First-principles data

compound & space group & system & functional & remark & result \\
\hline
Ni & Fm-3m & free-standing [100] nanowire (d = 0.73 nm), 14 atoms per unit cell & GGA-PBEsol & a lower magnetic state may have been missed & largest atomic magnetic moment 0.81 μB; lowest atomic magnetic moment (negative if opposed to the largest) 0.67 μB; net sum of the atomic magnetic moments (per 14-atom cell) 10.30 μB \\
CoSi & P2_13 & freestanding 1.1-nm-thick (100)-oriented thin film, 20 atomic layers, both surfaces ending in Co/Si, truncated 0.87 Å above the next Co/Si layer, ordered top-side N adsorbate layer, 5.2 × 10¹⁴ atoms/cm² & RPBE on rescaled r2SCAN geometries & functionals differ widely on its moments & largest atomic magnetic moment 0.49 μB; lowest atomic magnetic moment (negative if opposed to the largest) -0.01 μB; net sum of the atomic magnetic moments (per 21-atom cell) 1.53 μB \\
Mo3Al & Pm-3n & free-standing [100] nanowire (d = 0.97 nm), 24 atoms per unit cell, composition Al6Mo18 & RPBE on rescaled r2SCAN geometries & functionals differ widely on its moments & largest atomic magnetic moment 0.37 μB; lowest atomic magnetic moment (negative if opposed to the largest) -0.06 μB; net sum of the atomic magnetic moments (per 24-atom cell) 1.58 μB \\
Ta2N & P-3m1 & free-standing [2-1-10] nanowire (d = 0.81 nm), 12 atoms per unit cell, composition Ta8N4 & PBEsol on rescaled r2SCAN geometries & - & largest atomic magnetic moment 0.23 μB; lowest atomic magnetic moment (negative if opposed to the largest) -0.02 μB; net sum of the atomic magnetic moments (per 12-atom cell) 0.22 μB \\